amorphous MoO3 with 4.1 OH per nm² (a model of molybdenum's native oxide), reaction O-H* + Ru(dmbd)(CO)3 → O-Ru(CO)3(dmbd·H)* (Ru(dmbd)(CO)3 = tricarbonyl(2,3-dimethylbutadiene)ruthenium), 1.46 nm² cell, gas at 10 Pa / transition-state theory on HSE06-D3(BJ)//r²SCAN+rVV10 (remark: r2SCAN+rVV10 missed its lab check on sticking probabilities; a lower path may exist; a structure isn't fully relaxed; an electron probably moves on adsorption; its electronic state is in doubt; one patch of a glass that a learned potential made; the path was followed in a higher electronic state; the product can fall back, so it assumes a further step that takes 1 s) / log10 of the site-normalized net reaction rate in s⁻¹ at 150 °C, with competing channels neglected: -2.0 / log10 of the site-normalized net reaction rate in s⁻¹ at 250 °C, with competing channels neglected: -4.5 / log10 of the site-normalized net reaction rate in s⁻¹ at 350 °C, with competing channels neglected: -6.1 / log10 of the site-normalized net reaction rate in s⁻¹ at 450 °C, with competing channels neglected: -7.3
Ge-H bond breaking in GeH3-H (etch species: OH⁻, solvent: water), 3 additional explicit water molecules, 1 M etchant, associative mechanism / r²SCAN-D4/SMD//B3LYP-D4 (remark: this method missed its lab check; no saddle was found, so a constrained structure stands in for it) / G_rel(TS2) at 25 °C (Ge–H bond rupture, isolated reactants = 0): 116.5 kJ/mol
plasma-free ALD of Ir metal on Ir(111) by successive pulses of IrCl(CO)3, O2 and NH3, doses: 10 Pa for 2 s then 100 Pa for 10 s then 100 Pa for 10 s, with 5 s purges / a mean-field microkinetic model on optB88-vdW//rev-vdW-DF2 (worse than guessing on published processes) (remark: this model missed its lab check; the model has no sink for the precursor's carbon, so any that stays limits growth; unlimited, CVD-like growth from an endless supply of gas; the outcome rests on a by-product's vapour pressure, which is very unsure) / net Ir atom uptake per ALD cycle at 400 °C: 2000 atoms/nm²
short-circuited Mo(110)/Hf0.5Zr0.5O2(001)/Mo(110) capacitor with a polar Pca2_1 film, 8 cation planes thick, ordered alloy, bcc Mo strained to fit the film, abrupt single-domain model, polarization counted from cubic fluorite, with Nb in place of all the outermost cations and 1/2 O added for each outermost cation at its top interface, polarized toward the top interface / PBEsol on r²SCAN+rVV10 geometries (remark: the same calculation in HSE06 missed its lab check) / Schottky barrier for electrons ΦBn (P away from the contact): 1.41 eV / electron Schottky barrier height with polarization pointing toward the interface: 1.39 eV / depth of the valence-band maximum below the electrode Fermi level (P away from the interface): 2.62 eV / Schottky barrier for holes ΦBp (P toward the contact): 2.64 eV
amorphous phase of In-Ga-Zn-O with 1:1:2 cation stoichiometry, O atom (of a hydroxyl; neighbours Zn at 1.96 Å (which has 3 O), Zn at 1.96 Å (4 O), In at 2.44 Å (6 O); H at 0.997 Å; 1.0 Å from the defect) at an O vacancy holding two H (charge +2; as one H on metal and a hydroxyl; the missing O was bonded to 1 In and 3 Zn; nearest metals Zn at 2.0 Å, Zn at 2.0 Å, In at 2.1 Å, Zn at 2.4 Å and Zn at 3.6 Å) / HSE06 on r²SCAN geometries (remark: such values missed their lab check; a learned potential made the glass) / ¹⁷O quadrupolar coupling constant C_Q: -4.08 MHz / electric field gradient asymmetry parameter: 0.12
Si(100)-(2×1), with one H on each dimer atom, band of the Si-H stretch of SiH bonded to three Si (2 modes per cell) at the reacting site after the step Si-H* + RuCp2 → Si-Ru(C5H5)* + CpH, 1.2 nm² cell / r²SCAN+rVV10 (remark: not checked against measurements; this method's intensities are noisy on Si and Ge, and weak ones by twofold or more; the product may have lower forms) / out-of-plane IR intensity per cell: 27 km/mol
wurtzite-structure Al0.67Sc0.33N with 4.17% of its cation sites occupied by La, zero external stress, single Al30Sc16La2N48 SQS cell, lowest-lying free (unconstrained) switching path found, 48-f.u. cell / HSE06 on r²SCAN+rVV10 geometries / calculated VBM–CBM gap (at the transition state): 3.8 eV
glassy InGaZnO4, Zn atom (bonded to 5 O; 3.62 Å from the defect) at an O vacancy holding one H (charge +1; as H on metal; the missing O was bonded to 2 In and 1 Zn; nearest metals In at 2.1 Å, In at 2.1 Å, Zn at 2.3 Å, Ga at 2.9 Å and Zn at 3.1 Å) / r²SCAN (remark: not checked against measurements; a learned potential made the glass; the structure isn't a minimum in HSE06; without the cell's charged background, about 0.2 eV higher per unit of positive charge; with the core hole its sign may differ) / Zn 1s binding energy shift in the initial-state approximation, relative to the Zn mean in the pristine film: 0.14 eV / Zn 1s binding energy shift without final-state effects, relative to the same atom in the absence of the defect: 0.10 eV
wurtzite GaN with Gd on 16.7% of the cation sites, (0001) film at +3% biaxial strain, one quasi-random Ga40Gd8N48 cell, uniform polarization reversal through the layered hexagonal structure / HSE06 on r²SCAN+rVV10 geometries (remark: 4f levels left out) / calculated VBM–CBM gap (at the transition state): 2.4 eV
amorphous SiO2 with 4.1 OH per nm², O atom (in C4H10AlO; bonded to C and Al; accepting an H bond from O) of reacted AlMe2(OiPr) (split into C4H10AlO (on O) and CH3 (on Si)), coverage 0.69 per nm² / PBEsol ΔSCF on r²SCAN+rVV10 geometries (remark: not checked against measurements; one small patch, and a learned potential made the glass; the surface is metastable, as it has a lower form; other products may be lower) / shift in oxygen 1s binding energy from that of oxygen bonded to carbon and aluminum in dimethylaluminium isopropoxide vapour: 0.61 eV
SiH2OC(CF3)(CHC(CF3)(O)) adsorbed on Ru(0001) / rev-vdW-DF2 (remark: this method missed its lab check) / formation energy, gas references H2O, CH4, SiH4, HF and H2: 5.57 eV
gas-phase dissociative ionization e⁻ + ZrMeCl2 → ZrCl2 + CH3⁺ + 2 e⁻ / ωB97M-V//ωB97X-D3(BJ) (remark: not checked against measurements) / thermochemical onset at 0 K: 12.91 eV